Computed values

Within rVV10, Hf2ZrS4Te2 (P3m1, No. 156) is found to have an elastic stiffness coefficient c33 of 41.47 GPa, an elastic stiffness coefficient c44 of 9.88 GPa and a ν_VRH of 0.247.